DFT results

At the DFT-PBEsol level, BaZn2GeSi (I4mm) shows an atomic volume of 20.3 Å3/atom. At the PET-OMat-S (machine-learned potential) level, ordered Mg0.5Zn0.5Se (P-4m2, #115) shows an atomic volume of 25.3 Å3/atom. At the HISS level, AuSnSb2 (Cmmm, #65) shows an atomic volume of 25.4 Å3/atom. At the DFT-HSE06 level, Ti6BAs2 (P-62m, #189) shows an atomic volume of 14.6 Å3/atom. According to DFT-r2SCAN, AgCd2InSe4 (Cm) has an atomic volume of 28.5 Å3/atom. At the DFT-HSE06 level, Nb2W3Ta4 (P-3m1, #164) shows an atomic volume of 17.1 Å3/atom. According to SCAN, Cs2AuF (R-3m) has an atomic volume of 35.1 Å3/atom. According to HSE06+D3(BJ), LuH2I (R-3m, #166) has an atomic volume of 15.9 Å3/atom.